| Formula | Symmetry | System | Functional | Result |
|---|---|---|---|---|
| MnIr4Al5 | P4/mmm | - | DFT-PBEsol | net spin moment 0.1 Bohr magnetons per atom |
| HfNbCS | #187 | - | rev-vdW-DF2 | N(E) within ~0.4 eV of E$_F$ 0.344 states/eV per atom |
| Rb$_2$KAu$_3$Bi$_2$ intermetallic | #166 | [0001], [11$\bar{2}$0] shear strain component = +3% | DFT-r2SCAN | harmonic mean of the directional hole effective masses 0.378 mₑ; strain-induced change in total energy 0.735 meV per atom; shear stress 0.234 GPa |
| strontium cadmium nitride (SrCd$_2$N$_2$) | #164 | - | WC | bulk modulus 102 GPa |